Calculated properties

bare NiSi(010), in the setting Pnma, whose b is the shortest axis, W atom (bonded to 4 N, and to Ni of the surface) of intact adsorbed W(NtBu)2(NMe2)2, coverage 0.44 per nm²
functional: r2SCAN+rVV10
remark: the thin slab distorts; the surface is metastable, as it has a lower form; partly dissociated, with a bond stretched by over 18%
minimum W–N bond length: 1.75 angstrom
longest W–N bond length: 2.34 angstrom
W–Ni(surf) bond length: 2.53 angstrom
vertical position with respect to the top non-H surface atom prior to adsorption: 1.9 angstrom